With r²SCAN, we obtain for Ag₂₄RuSb₇O₃₂ (P1) a bulk modulus of 95 GPa.
Calculations on ordered Hg₀.₅Cd₀.₂₅Zn₀.₂₅S (I4̄2m) with HSE yield a formation energy of -0.55 eV per atom.
Calculations on Al substituting for Ge (Al_Ge) in ordered GeSe₀.₂₅S₀.₇₅ (P1̄) with the study of a defect in HSE06 (with r2SCAN+rVV10's lattice and size correction) yield a defect's donor level by HSE06, below the conduction-band bottom of 0.79 eV, a defect's acceptor level by HSE06, above the valence-band top of 0.85 eV and a defect's deepest level by HSE06, from the nearer band edge of 0.79 eV.
Calculations on SrCuTe2 (P21/c) with r²SCAN yield a density of 6.03 g/cm³, a cohesive energy of 3.48 eV/atom and a states at Fermi level of 0.058 per eV per atom.
Calculations on weberite-type Na₂ZnGaF₇ with HSE yield a computed least direct gap of 6.44 eV.
Calculations on the (331) surface plane of L21 Pd₂TiSn with r²SCAN yield a surface energy of 1.42 J/m².
Calculations on Ti₂ON (P4/mmm) with r²SCAN (remark: the magnetic order is undecided) yield a largest atomic moment of 0.33 μB, a magnetisation of 0.00 T, a size of the spin polarisation at Fermi level of 0.00 % and a lead of parallel spins over the best other order of -2 meV per magnetic atom.
Calculations on a neutral S-site vacancy (V_S) in Cu₂ZnSiTe₃S (Cm) (S-rich chemical potentials) with r²SCAN yield a formation energy of 3.08 eV.